{"compound": "Si4O5N2 on (001) silicon", "system": "Si atom (bonded to 2 O at 1.64 to 1.69 Å and 2 N at 1.69 to 1.77 Å; bonded to the added N; 1.7 Å into the amorphous Si4O5N2 from the interface) at an O vacancy with added NH (charge 0; 0.2 Å into the amorphous Si4O5N2 from the interface) in a stack", "method": "PBEsol ΔSCF on HSE06 geometries", "remark": "atoms' shifts narrowly missed their lab check; one small model of the interface; the frozen core made Si's shifts 12% too large in test molecules; includes this model's interface dipole", "Si 2p BE shift (zero at the mean line inside defect-free Si) [eV]": 3.22, "initial-state part of ΔE_B(Si 2p) w.r.t. the mean E_B of interior sites in the Si with the defect absent [eV]": 1.65, "final-state shift ΔE_FS(Si 2p) from the mean line inside defect-free Si [eV]": 1.57}
{"compound": "SiO2 on 4H-SiC(11-20)", "system": "Si atom (bonded to 3 C at 1.87 to 1.93 Å and 1 Si at 2.44 Å; 2.1 Å from the defect's centre; 0.7 Å into the 4H-SiC from the interface) at an O vacancy with added H (charge +1; 0.7 Å into the amorphous SiO2 from the interface) in a stack", "method": "r²SCAN ΔSCF on HSE06 geometries", "remark": "atoms' shifts narrowly missed their lab check; one small model of the interface; the passivant doesn't stay bonded at the defect; the frozen core made Si's shifts 12% too large in test molecules", "Si 2p XPS chemical shift from the mean binding energy in the defect-free 4H-SiC interior [eV]": 0.65}
{"compound": "nitrogen-containing SiO2 on the (001) surface of silicon", "system": "Si atom (bonded to 2 O at 1.62 to 1.66 Å and 2 Si at 2.34 Å; bonded to the added O; 1.3 Å into the Si from the interface) at a regular Si-Si bond with added O (charge 0; 1.1 Å into the Si from the interface) in a stack", "method": "r²SCAN ΔSCF on HSE06 geometries", "remark": "atoms' shifts narrowly missed their lab check; one small model of the interface; the frozen core made Si's shifts 12% too large in test molecules", "Si 2p BE shift (zero at the mean line inside defect-free Si) [eV]": 1.79}
{"compound": "SiO2 on InGaZnO4 (both amorphous)", "system": "Si atom (bonded to 5 O at 1.69 to 1.79 Å; bonded to the added O; 2.1 Å into the amorphous SiO2 from the interface) at interstitial O (charge -2; 1.6 Å into the amorphous SiO2 from the interface) in a stack", "method": "HSE06 ΔSCF", "remark": "atoms' shifts narrowly missed their lab check; one small model of the interface; includes a wider rearrangement of the stack; atoms move off their sites; the frozen core made Si's shifts 12% too large in test molecules", "Si 2p core-level shift relative to the same atom in the defect-free structure [eV]": -1.44}
{"compound": "pseudomorphic Si0.5Ge0.5/Si(001)", "system": "Si atom (bonded to 2 Si at 2.36 to 2.49 Å and 1 Ge at 2.40 Å; 2.0 Å from the defect's centre; 2.1 Å into the Si0.5Ge0.5 from the interface) at a Ge vacancy (charge 0; 3.5 Å into the Si0.5Ge0.5 from the interface) in a stack", "method": "HSE06 ΔSCF", "remark": "atoms' shifts narrowly missed their lab check; one small model of the interface; the frozen core made Si's shifts 12% too large in test molecules", "Si 2p core-level shift relative to the mean binding energy inside defect-free Si0.5Ge0.5 [eV]": 0.10}
{"compound": "A-type lanthanum(III) oxide", "system": "Si_La–Si_La complex, charge 0, atom: Si with 4 O at 1.64 to 1.67 Å, part of the defect", "method": "HSE06 ΔSCF on r²SCAN geometries", "remark": "such values missed their lab check; the frozen core may make Si's shifts 10 to 20% too large", "Si 2p core-level binding energy shift relative to substitutional Si on the La site in charge state +1 [eV]": -0.41}
{"compound": "HfO2/SiO2 on Si0.5Ge0.5(001) strained to Si", "system": "Si atom (bonded to 1 O at 1.70 Å, 1 Si at 2.42 Å and 1 Ge at 2.47 Å; 0.0 Å from the defect's centre; at the Si0.5Ge0.5/SiO2 interface at the channel's lower face) at a Si dangling bond (backed by one Ge, one O and one Si) (charge -1; at the Si0.5Ge0.5/SiO2 interface at the channel's lower face) in a stack", "method": "PBEsol ΔSCF on HSE06 geometries", "remark": "atoms' shifts narrowly missed their lab check; one small model of the interface; the alloy is an ordered stand-in; the frozen core made Si's shifts 12% too large in test molecules", "Si 2p core-level shift relative to the same atom in the defect-free structure [eV]": -1.26, "ΔE_B^initial(Si 2p) vs. the same atom without the defect [eV]": -1.00, "ΔE_B^final(Si 2p), screening term only, vs. the same atom without the defect [eV]": -0.26}
{"compound": "Si2N2O on (001) silicon", "system": "Si atom (bonded to 3 N at 1.64 to 1.85 Å and 1 O at 1.66 Å; 0.0 Å from the defect's centre; 3.6 Å into the amorphous Si2N2O from the interface) at a Si dangling bond (backed by two N and one O) (charge +1; 3.6 Å into the amorphous Si2N2O from the interface) in a stack", "method": "HSE06 ΔSCF", "remark": "atoms' shifts narrowly missed their lab check; one small model of the interface; the frozen core made Si's shifts 12% too large in test molecules", "Si 2p core-level shift relative to the same atom in the defect-free structure [eV]": 1.57}